GGA-PBE run on TiW2 (010) surface in Cmmm, 6.7 Å film finished: work function = 4.63 eV
r²SCAN run on SrAlSiH in P3m1 finished: average volume per atom = 19.1 Å^3/atom
Stillinger-Weber (force field) run on Cd4ZnS3Se2 in Imm2 finished: average volume per atom = 24.8 Å^3/atom
RPBE run on body-centered tetragonal ZnO, P_O center, 1 in 16 (remark: doubtful: it includes the strain energy of another functional's geometry) finished: substitutional energy = 4.68 eV
RPBE run on B2 ScAl (110) surface, 21.3 Å film finished: work function = 3.57 eV
PBEsol+D3 run on GaAl2N3 in P-3m1, (11-20) surface, 7.3 Å film finished: ionization potential (IP) = 4.60 eV
GGA-PBE run on Li2CrO3 (001) surface in C2/c, 4.7 Å film finished: conduction band minimum below the vacuum level = 2.71 eV
GGA-PBEsol run on Ga2AlAs3 in P2 finished: computed largest eigenvalue gap in the neighborhood of the Fermi level = 0.650 eV, computed E_gap (HOMO-LUMO) = 0.650 eV
HSE run on Rb2PdC2 (11-20) surface in P-3m1, 10.9 Å film finished: conduction band minimum below the vacuum level = 1.21 eV
PET-OMat-S (machine-learned potential) run on Ag2NiSn in P4/nmm (remark: without LO-TO splitting) finished: ω_max(Γ) = 186 cm⁻¹
B3LYP run on Ga4AlP4As in Cm finished: computed electronic band gap = 2.78 eV
WC run on LaBi2FeO6 in R3 finished: highest spin moment of any atom = 3.952 μ_B
GGA-PBEsol run on Pt2GeSi in P2_1/m, Zn_Pt center (site 2 of 2), 25% Zn finished: mean dopant–neighbour distance over the 10 closest atoms = 2.714 Å, atomic volume change ΔΩ/Ω0 = 0.660 %
SCAN run on Al2AsSb in R3m, (11-20) surface, 6.3 Å film (remark: doubtful: it includes the strain energy of another functional's geometry) finished: specific surface energy = 0.75 J/m^2
PBE0@PBE run on In2SeS (100) surface in Pmn2_1, 6.1 Å film (remark: doubtful: the step to a band edge, which was taken from another method's bands, may not hold here) finished: computed electronic band gap = 2.21 eV
GGA-PBE run on NbW2Mo in C2/m, neutral Nb-on-Mo antisite, 32-atom cell, from the pure elements (remark: doubtful) finished: ΔEf = -0.05 eV
PET-OMAD-S+D3(BJ) (machine-learned potential) run on WSTe in P-3m1, sheet, 5 layers finished: cleavage energy = 0.96 J/m^2
GGA-PBE run on AuInSeTe in R3m, Cd_In center, 1 in 7 (remark: doubtful) finished: electronic DOS in a window of about ±0.4 eV centered on the Fermi energy = 0.235 states/eV per atom
GGA-PBEsol run on Co2PdNi in R-3m finished: average volume per atom = 11.6 Å^3/atom
GGA-PBEsol run on InGa4 in P4/nbm finished: computed electronic band gap = 0.00 eV
GGA-PBEsol run on Sc2InGaO6 in R3, Sc_i (q = 0) center, 40-atom cell, from the pure elements (remark: doubtful: it includes the strain energy of another functional's geometry) finished: ΔEf = 0.70 eV
mBJ run on Zn3CdS2SeTe in Cm finished: hole effective mass (harmonic mean over directions) = 0.438 m0
r²SCAN run on La2MnCoSn2 in P-4m2 finished: magnetization M = 0.94 μB/atom
GGA-PBEsol run on MoP in P3m1 finished: electronic DOS in a window of about ±0.4 eV centered on the Fermi energy = 0.385 states/eV per atom